At the r²SCAN+rVV10 level, polar orthorhombic (Pca21) HfO2 with La on 6.25% of the cation sites and Ta on 6.25% of the cation sites ((001) film at 0% biaxial strain, one quasi-random Hf28La2Ta2O64 cell) shows an ECN of O of 3.3 and an average bond length of O of 2.131 Å.